Computed values

| crystal | space group | system | theory | remark | result |
|---|---|---|---|---|---|
| HfC | No. 225 | Ir diffusion by exchange with a vacancy, on Hf's site, paired with a vacancy of Hf, rich limits set by the pure elements or spontaneous vacancies, ignoring other compounds | RPBE on r2SCAN geometries | the same calculation in r2SCAN missed its lab check; diffusion in real samples may be far faster | activation energy of diffusion with equilibrium vacancies (Hf-rich) 11.30 eV; activation energy of diffusion with equilibrium vacancies (C-rich) 10.18 eV |
| gaseous BMe(NH3) | - | name: ammine(methyl)boron | G0W0@ωB97X-D3(BJ)//ωB97X-D3(BJ) | not checked against measurements | binding energy of occupied level 6 (counted from the highest, with levels of like energy grouped) 22.4 eV; binding energy of occupied level 7 (counted from the highest, with levels of like energy grouped) 30.1 eV |
| second transition state in the aqueous cleavage of the Sn-N bond of Sn(OH)3-NHSn(OH)3 (a cluster model of the oxidised surface of a nitride of Sn) by HF with H3O⁺ | - | 3 further explicit waters, etchant at 1 mol/L, its parts already together, a path on which the metal first binds the new group; at this point: Sn-N breaks and H transfer | ωB97M-V/SMD//B3LYP-D4 | - | Sn-N Wiberg bond order (bond to the leaving group) 0.06; intrinsic atomic orbital charge on the central Sn 2.00 e; intrinsic atomic orbital charge on the leaving N -0.97 e |
| wurtzite AlN | No. 186 | Hf_Al–N_i pair, charge -2, atom: N with 5 Al at 1.94 to 2.05 Å, 1 Hf at 2.12 Å and 3 N at 2.28 to 2.31 Å, part of the defect | r2SCAN ΔSCF | such values missed their lab check | core-level N 1s binding-energy shift (relative to the perfect crystal) -3.12 eV; initial-state part of the N 1s shift (relative to the perfect crystal) -2.85 eV; final-state (screening) part of the N 1s shift (relative to the perfect crystal) -0.27 eV |
| oxidative addition reaction Pt(CH3)2(CO) + CH3CH2I → Pt(C2H5)(CH3)2I(CO) in the gas phase | - | - | CCSD(T)//ωB97X-D3(BJ) | the same calculation in ωB97M-V missed its lab check on transition metals' reaction enthalpies; the path may end in a higher isomer of the product | reaction enthalpy at 298 K -92.2 kJ/mol |
| Pt/1T-SnS2 monolayer (single adatom) | - | - | HSE06+D3(BJ)//r2SCAN+rVV10 | the same calculation in r2SCAN+rVV10 missed its lab check on metal adatoms | adsorption energy from the free atom (negative if bound) -4.721 eV |
| Ge-topped Si(001)-2×1 surface, otherwise adsorbate-free | - | band of the symmetric Ge-Si stretch of SiH2 bonded to two Ge (one mode per cell) at the reacting site before the step SiH2* → SiH* + H* (bridging neighbouring atoms of two dimers in one row (Ge and Ge)), 2.4 nm² cell | GGA-PBEsol | - | mean length of the stretching bonds 2.448 Å |
| TiN(001)/amorphous ZrO2/TiN(001) with an excess of 5.2 O atoms nm⁻² | - | O vacancy (4.1 Å into the amorphous ZrO2 from the electrode's outer plane; nearest its centre are O at 1.4 Å, Zr at 1.7 Å and O at 1.9 Å) in a stack | PBEsol on r2SCAN geometries | atoms' shifts narrowly missed their lab check; one small model of the interface; includes a wider rearrangement of the stack; atoms move off their sites; a lower structure may be missing | initial-state O 1s binding-energy shift caused by the defect (one atom 1.4 Å from the defect's centre) 0.45 eV; initial-state Zr 3d binding-energy shift caused by the defect (one atom 1.7 Å from the defect's centre) 0.30 eV; initial-state O 1s binding-energy shift caused by the defect (one atom 1.9 Å from the defect's centre) 0.43 eV; initial-state Zr 3d binding-energy shift caused by the defect (one atom 2.3 Å from the defect's centre) -0.42 eV; initial-state O 1s binding-energy shift caused by the defect (one atom 2.5 Å from the defect's centre) 0.11 eV; initial-state Zr 3d binding-energy shift caused by the defect (one atom 2.6 Å from the defect's centre) 0.22 eV |
| beta-Ga2O3 | C2/m | F on O's site next to Fe on Ga's site, in its lowest form at each charge | r²SCAN | the supercell may bias an open shell's anisotropy; not checked against measurements | slope of the formation energy with tensile biaxial strain in the (001) plane (charge 0) -94 meV/%; slope of the formation energy with tensile strain under uniaxial stress along [100] (charge 0) -7 meV/% |
| non-crystalline In-Zn oxide of metal composition In:Zn = 1:1 | - | O atom (bonded to 2 In and 2 Zn; 2.49 Å from the defect) at an O vacancy with one H 4.1 Å away (charge -1; as H on metal; the missing O was bonded to 2 In and 2 Zn; the metals nearest to the vacant site are Zn at 1.6 Å, In at 1.8 Å, In at 2.5 Å, In at 3.1 Å and Zn at 3.3 Å) | LAK on r2SCAN geometries | such values missed their lab check; a learned potential made the glass; metals trap two of the electrons, and in HSE06 such forms are almost never as stable as charge +1 | quadrupole coupling C_Q of ¹⁷O -2.45 MHz |
| clean Si0.75Ge0.25(001)(2×1) | - | band of the antisymmetric deformation of SiH3 bonded to Si (2 modes per cell) at the reacting site after the step SiH4(g) → SiH3* + H* (at the two atoms of one dimer (bare Si and bare Si)), 2.4 nm² cell | GGA-PBEsol | not checked against measurements; the product may have lower forms | infrared intensity (per cell, field normal to the surface) 2.8 km/mol |
| gaseous H2O | - | name: water | G0W0@ωB97X-D3(BJ)//ωB97X-D3(BJ) | - | binding energy of occupied level 1 (counted from the highest, with levels of like energy grouped) 12.6 eV; binding energy of occupied level 2 (counted from the highest, with levels of like energy grouped) 14.8 eV; binding energy of occupied level 3 (counted from the highest, with levels of like energy grouped) 19.0 eV |